Computed values

ordered Ga0.5Al0.5I2 (Pnna) by HSE06 => theoretical minimum vertical gap between the valence and conduction bands 4.08 eV, mass density 3.51 g/cm³, energy relative to the most stable decomposition products 11 meV atom⁻¹